## rhombohedral BaPdZnIn [#160]
PET-OMAD-S (machine-learned potential) results
C44: 10.59 GPa
Hill-averaged Poisson ratio: 0.358
longitudinal wave velocity of the polycrystalline aggregate: 3.128 km/s
isotropic aggregate V$_S$: 1.471 km/s
Debye temperature from elastic wave velocities: 166.6 K

## tetragonal ordered ZnS$_{0.8}$Te$_{0.2}$ [#82]
SevenNet-l3i5 (machine-learned potential) results
C44: 35.36 GPa
Hill-averaged Poisson ratio: 0.324
longitudinal wave velocity of the polycrystalline aggregate: 4.695 km/s
isotropic aggregate V$_S$: 2.398 km/s
Debye temperature from elastic wave velocities: 285.7 K

## PtRh4Au4 [I4/mmm]
PET-OMat-S (machine-learned potential) results
C44: 64.03 GPa
maximum zone-centre vibrational frequency of the computational cell: 177.3 cm⁻¹
mixing energy relative to Pt$_5$Au$_4$ and Rh$_5$Au$_4$ in the I4/mmm structure: -1.548 meV per atom
Hill-averaged Poisson ratio: 0.365
longitudinal wave velocity of the polycrystalline aggregate: 3.884 km/s
isotropic aggregate V$_S$: 1.791 km/s

## tetragonal Zr$_3$V$_2$Zn [#123]
PET-OMAD-S (machine-learned potential) results
remark: not the ground state
C44: 31.72 GPa
Hill-averaged Poisson ratio: 0.412
longitudinal wave velocity of the polycrystalline aggregate: 4.439 km/s
isotropic aggregate V$_S$: 1.718 km/s
Debye temperature from elastic wave velocities: 222.7 K